{"formula": "Pu3I7Br", "sg": "P3m1", "xc": "r2SCAN+rVV10", "net magnetization [μB/atom]": 0.00}